| crystal | method | remark | low-frequency dielectric constant |
|---|---|---|---|
| a-Ge20S30Te30Se20 | r²SCAN | a learned potential made the glass | 13.3 |
| amorphous La40Hf38Ta22 oxide | r²SCAN | a learned potential made the glass | 23.0 |
| amorphous 36.1La2O3–63.9TiO2 (mol%) | r²SCAN | a learned potential made the glass | 23.6 |
| a-Si0.53B0.47O1.24N0.35 | r²SCAN | a learned potential made the glass | 4.17 |